Computed values

Task: estimate the r2SCAN with semicore states result for an O atom (bonded to 2 Ga and 1 Zn at 1.81 to 1.97 Å) in amorphous InGaZnO4 (cooled at 270 K/ps) (defect-free, quenched sample 6) (remark: such values missed their lab check; a learned potential made the glass).
Answer: ¹⁷O QCC (C_Q) 5.27 MHz